First-principles data

Calculations on the junction between InAs and InxAl1−xAs (x = 0.6875) on a (110) InP substrate with HSE06 + SOC yield a conduction-band edge of In0.6875Al0.3125As above that of InAs of 0.392 eV, a valence-band edge of InAs above that of In0.6875Al0.3125As of 0.258 eV, a computed band gap Eg of InAs of 0.375 eV and a computed band gap Eg of In0.6875Al0.3125As of 1.024 eV. With r2SCAN with HSE06 band edges, we obtain for Os on diamond(110) (remark: this method failed its lab check) a Schottky barrier to the conduction band of 4.31 eV and a Schottky barrier to the valence band of 0.98 eV. With r2SCAN meta-GGA, we obtain for α-Ga2O3(0001) covered by ScNi5 a γ_int of -1.65 J/m^2. With r2SCAN+rVV10 with HSE06 band edges, we obtain for CuPd(110) on ZrSiO4(100) (zircon structure) a Schottky barrier to the conduction band of 2.28 eV. Calculations on ZnTe(001) covered by NbPt2 with r2SCAN with HSE06 band edges (remark: this method failed its lab check) yield a Schottky barrier to the conduction band of 1.34 eV and a Schottky barrier to the valence band of 0.62 eV. Calculations on the junction between ZnSe1−xTex (x = 0.625) and MgS0.8125Se0.125Te0.0625 on a (001) ZnSe0.375Te0.625 substrate with HSE06 + SOC yield a conduction-band edge of MgS0.8125Se0.125Te0.0625 above that of ZnSe0.375Te0.625 of 0.263 eV, a valence-band edge of ZnSe0.375Te0.625 above that of MgS0.8125Se0.125Te0.0625 of 1.363 eV, a computed band gap Eg of ZnSe0.375Te0.625 of 1.855 eV and a computed band gap Eg of MgS0.8125Se0.125Te0.0625 of 3.481 eV. With r2SCAN+rVV10, we obtain for ZnGa2O4(100) with a BaHfN2(001) overlayer a minimum interfacial distance of 1.89 angstrom and an interface dipole Δ of -3.03 eV. With r2SCAN+rVV10, we obtain for AgSbF6(100) with a Ti5Si4(001) overlayer (remark: this method failed a lab check: work of separation) a work of separation W_sep of 2.85 J/m^2. With r2SCAN meta-GGA, we obtain for BeTe(110) covered by Pt a γ_int of -0.54 J/m^2. With r2SCAN with HSE06 band edges, we obtain for AlGaN2(10-10) covered by HfC (remark: this method failed its lab check) a Schottky barrier to the conduction band of 1.62 eV and a Schottky barrier to the valence band of 2.57 eV. With HSE06 + SOC, we obtain for the junction between AlxGa1−xP (x = 0.625) and AlP on a (001) In0.125Al0.875P substrate a conduction-band edge of AlP above that of Al0.625Ga0.375P of -0.203 eV, a valence-band edge of Al0.625Ga0.375P above that of AlP of 0.237 eV, a computed band gap Eg of Al0.625Ga0.375P of 2.116 eV and a computed band gap Eg of AlP of 2.150 eV. Calculations on Sc2O2S(0001) with a Pt2Ge3(100) overlayer with r2SCAN+rVV10 (remark: this method failed a lab check: work of separation) yield a work of separation W_sep of 0.97 J/m^2. Calculations on Nb3Al2C(100) with a Bi4Se3(0001) overlayer with r2SCAN+rVV10 yield a work of separation W_sep of 1.77 J/m^2, a minimum interfacial distance of 2.40 angstrom and a junction contact potential of 0.73 eV. Calculations on the junction between CaZrxTi1−xO3 (x = 0.25) and LaxBi1−xGaO3 (x = 0.5) on a (001) K0.5Na0.5TaO3 substrate with a dielectric-dependent hybrid + SOC yield a valence-band edge of CaZr0.25Ti0.75O3 above that of La0.5Bi0.5GaO3 of -0.721 eV, a computed band gap Eg of CaZr0.25Ti0.75O3 of 4.018 eV and a computed band gap Eg of La0.5Bi0.5GaO3 of 4.134 eV. Calculations on Na2S5(011)/Si3Ge(110) [diamond structure (100)] with r2SCAN+rVV10 with HSE06 band edges yield a valence-band edge of Na2S5 above that of Si3Ge of -1.08 eV and a conduction-band edge of Na2S5 above that of Si3Ge of 0.87 eV. With r2SCAN with HSE06 band edges, we obtain for crystalline Ti3ZrN4 on top of ZrO2, with 4.5 O/nm² at the interface (remark: a learned potential made the glass; doubtful) a Schottky barrier to the valence band of 3.512 eV. With r2SCAN+rVV10 with HSE06 band edges, we obtain for AlGaAs2(100) [zincblende (110)] contacted by Cr2AlC(10-10) (remark: this method failed a lab check: a barrier's change between two metals on one substrate) a Schottky barrier to the conduction band of 0.61 eV and a Schottky barrier to the valence band of 1.14 eV. Calculations on ZnSnAs2(100)/SnF3(100) with r2SCAN+rVV10 with HSE06 band edges yield a valence-band edge of ZnSnAs2 above that of SnF3 of 2.49 eV and a conduction-band edge of ZnSnAs2 above that of SnF3 of -0.83 eV. Calculations on H-terminated diamond(111) covered by Cr3Si with r2SCAN meta-GGA yield a γ_int of 1.48 J/m^2. Calculations on Ag(111)/ML SnO with r2SCAN+rVV10 with HSE06 band edges (remark: this method failed a lab check: a barrier's change between two contacts, against spectra) yield a Schottky barrier to the conduction band of 1.351 eV and a Schottky barrier to the valence band of 2.638 eV. With r2SCAN+rVV10, we obtain for BAs(110) with a hexagonal NbN(10-10) overlayer a minimum interfacial distance of 1.50 angstrom and an interface dipole Δ of 1.23 eV. With r2SCAN+rVV10, we obtain for the 2D heterostructure PtS2/InSe an adhesion energy of 12.85 meV/Å^2, an interlayer distance d of 3.319 angstrom and an interface dipole Δ of 0.056 eV. With r2SCAN+rVV10 with dielectric-dependent hybrid r2SCAN band edges, we obtain for InGaP2(100) [zincblende (110)]/GaP(110) (remark: not checked against measurements) a valence-band edge of InGaP2 above that of GaP of 0.21 eV and a conduction-band edge of InGaP2 above that of GaP of -0.19 eV. With r2SCAN with HSE06 band edges, we obtain for Si(110) covered by TiSi, with segregated O (remark: this method failed its lab check) a Schottky barrier to the conduction band of 0.42 eV and a Schottky barrier to the valence band of 0.70 eV.